First-principles data

MACE-MPA-0+D3(BJ) (machine-learned potential) gives InGa3TeSe3 in P3m1 a bulk elastic modulus of 31 GPa.

PET-OMat-S (machine-learned potential) gives CoMoNi in P3m1 a bulk elastic modulus of 194 GPa.

Stillinger-Weber (force field) gives SSeZn2 in P3m1 a bulk elastic modulus of 81 GPa.

r²SCAN predicts that AsIn2P in P-4m2 has a bulk elastic modulus of 63 GPa.

PET-MAD-S 1.6+D3(BJ) (machine-learned potential) predicts that GaIn3Se3Te in Pm has a bulk elastic modulus of 28 GPa.

MACE-MPA-0 (machine-learned potential) gives AuFePt2 in P4/mmm (remark: not the ground state) a bulk elastic modulus of 202 GPa.

SevenNet-0 (machine-learned potential) predicts that In4PAsSb2 in Ama2 has a bulk elastic modulus of 40 GPa.

SevenNet-0 (machine-learned potential) gives Co6MoTa in P4/mmm a bulk elastic modulus of 241 GPa.